DFT results

pseudomorphic Si0.5Ge0.5 layer on the Si(001) substrate, Ge atom (bonded to 4 Si at 2.40 to 2.60 Å; 2.2 Å from the defect's centre; 0.9 Å into the Si0.5Ge0.5 from the interface) at a Si vacancy (charge -2; 2.1 Å into the Si0.5Ge0.5 from the interface) in a stack; hybrid DFT (HSE06) (remark: one small model of the interface); ground-state intrinsic atomic orbital (IAO) charge on the germanium atom: -0.17 e